| compound | space group | system | functional | remark | substitutional energy [eV] |
|---|---|---|---|---|---|
| rock-salt ZnO | - | substitutional Zr impurity at the Zn site, on 1 of 27 sublattice sites | r2SCAN+rVV10 | - | -1.4 |
| kesterite ZnCu<sub>2</sub>GeTe<sub>4</sub> | - | substitutional Sn impurity at the Cu site (site 1 of 2), on 1 of 10 sublattice sites | MACE-MPA-0 (machine-learned potential) | - | 0.8 |
| Ir2Cu3Al5 | C2/m | Ag substituting for Cu (10-fold site), 1 in 12 | PBEsol | - | 0.5 |
| trigonal Hg<sub>3</sub>SeTe<sub>2</sub> | P3m1 | substitutional Sb impurity at the Te site (site 3 of 4), on 1 of 16 sublattice sites | PET-OMat-S (machine-learned potential) | - | 0.8 |
| hexagonal ordered Sc<sub>1.5</sub>Al<sub>0.5</sub>N | P6<sub>3</sub>/mmc | substitutional S impurity at the N site, on 1 of 16 sublattice sites | vdW-DF2 | doubtful: it includes the strain energy of another functional's geometry | 1.3 |
| orthorhombic Ta<sub>2</sub>Sr<sub>2</sub>O<sub>7</sub> | Cmcm | substitutional Br impurity at the O site (site 4 of 5), on 1 of 28 sublattice sites | MS1 | doubtful: it includes the strain energy of another functional's geometry | 4.2 |
| triclinic Ni<sub>4</sub>Ti<sub>5</sub>P<sub>4</sub> | P-1 | substitutional Co impurity at the Ni site, on 1 of 8 sublattice sites | r2SCAN | - | 0.3 |
| 1T-HfS<sub>2</sub> | P-3m1 | substitutional Rh impurity at the Hf site, on 1 of 9 sublattice sites | LDA | doubtful: it includes the strain energy of another functional's geometry | 4.4 |
| rhombohedral InSc<sub>3</sub>O | R-3m | substitutional S impurity at the O site, on 1 of 7 sublattice sites | MACE-MPA-0 (machine-learned potential) | - | 3.2 |
| Hf5S6Se4 | C2/m | I substituting for Se (site 1 of 2), 1 in 12 | r2SCAN+D3(BJ) | - | 0.5 |
| BaRh3B2 | P6/mmm | Ni substituting for Rh, 1 in 18 | HSE06 | - | 1.4 |
| MnFe3Se4 | P-42m | Te substituting for Se, 1 in 16 | HSE06 | doubtful: it includes the strain energy of another functional's geometry | 0.5 |
| rhombohedral Cu<sub>2</sub>PdSc<sub>4</sub>Mg | R-3m | substitutional In impurity at the Pd site, on 1 of 4 sublattice sites | PBEsol | - | 1.1 |
| orthorhombic AgPdO<sub>3</sub> | Cmmm | substitutional C impurity at the O site (3-fold site), on 1 of 18 sublattice sites | MACE-MPA-0 (machine-learned potential) | - | 3.2 |
| monoclinic Al<sub>6</sub>Ag<sub>6</sub>Ca | C2/m | substitutional In impurity at the Ag site (site 3 of 3), on 1 of 12 sublattice sites | LDA | doubtful: it includes the strain energy of another functional's geometry | 0.8 |
| trigonal ordered Cd<sub>0.875</sub>Zn<sub>0.125</sub>Se<sub>0.625</sub>Te<sub>0.375</sub> | P3m1 | substitutional Bi impurity at the Se site (site 3 of 5), on 1 of 15 sublattice sites | PET-OMat-S (machine-learned potential) | - | 2.1 |
| orthorhombic In<sub>4</sub>N<sub>2</sub>AsSb | Pmm2 | substitutional Te impurity at the As site, on 1 of 4 sublattice sites | HSE06 | doubtful: it includes the strain energy of another functional's geometry | 0.2 |
| rhombohedral Ti<sub>5</sub>C<sub>4</sub>O | R-3m | substitutional N impurity at the C site (site 1 of 2), on 1 of 16 sublattice sites | PBEsol | - | -1.8 |
| tetragonal Cu<sub>2</sub>BaO<sub>2</sub> | I4<sub>1</sub>/amd | substitutional Re impurity at the Cu site, on 1 of 12 sublattice sites | HSE06 | doubtful: the cell isn't fully relaxed | 3.1 |
| Ca2Pt4ZnSn3 | C222 | Cd substituting for Sn (4-fold site), 1 in 9 | BEEF-vdW | doubtful: it includes the strain energy of another functional's geometry | 0.6 |
| Ru2CoCu4Al | R3m | Pd substituting for Ru (next to 3 Al, 1 Co, 7 Cu and 3 Ru), 1 in 8 | MACE-MPA-0 (machine-learned potential) | - | -1.0 |
| hexagonal Sc<sub>7</sub>P<sub>3</sub> | P6<sub>3</sub>mc | substitutional Nb impurity at the Sc site (site 1 of 3), on 1 of 28 sublattice sites | PBEsol | - | 0.2 |
| tetragonal GaHg<sub>2</sub>CuSe<sub>4</sub> | I-42m | substitutional Sb impurity at the Hg site, on 1 of 8 sublattice sites | MS0 | doubtful: it includes the strain energy of another functional's geometry | 1.7 |
| triclinic VTiO<sub>3</sub> | P1 | substitutional Pt impurity at the Ti site (site 3 of 4), on 1 of 8 sublattice sites | WC | not the ground state; doubtful: it includes the strain energy of another functional's geometry | 6.8 |
| trigonal ZrScN | P3m1 | substitutional P impurity at the N site, on 1 of 9 sublattice sites | r2SCAN | - | 1.7 |
| monoclinic Sn<sub>3</sub>Ag<sub>2</sub>Se<sub>8</sub> | C2/m | substitutional In impurity at the Sn site (site 2 of 2), on 1 of 6 sublattice sites | PET-OMAD-S (machine-learned potential) | - | 0.1 |
| rhombohedral Cu<sub>3</sub>TeS<sub>3</sub>F | R3m | substitutional Se impurity at the Te site, on 1 of 4 sublattice sites | r2SCAN+SOC | - | 0.3 |
| monoclinic ordered Ba<sub>0.5</sub>Sr<sub>0.25</sub>Ca<sub>0.25</sub>Te | P2/m | substitutional Bi impurity at the Te site (next to 3 Ba, 2 Ca and 1 Sr), on 1 of 16 sublattice sites | r2SCAN+rVV10 | - | 2.8 |
| orthorhombic Ni<sub>5</sub>Mo | Cmmm | substitutional Pd impurity at the Ni site (site 3 of 3), on 1 of 30 sublattice sites | HSE06 | - | -0.2 |
| orthorhombic CuBSSe | I2<sub>1</sub>2<sub>1</sub>2<sub>1</sub> | substitutional Ga impurity at the B site, on 1 of 10 sublattice sites | r2SCAN+rVV10 | - | -0.8 |
| cubic MoCs<sub>2</sub>Br<sub>6</sub> | Fm-3m | substitutional In impurity at the Mo site, on 1 of 4 sublattice sites | r2SCAN | - | -0.6 |
| Mg9InSn2 | P4/mmm | Pb substituting for In, 1 in 4 | HSE06 | doubtful: it includes the strain energy of another functional's geometry | 0.0 |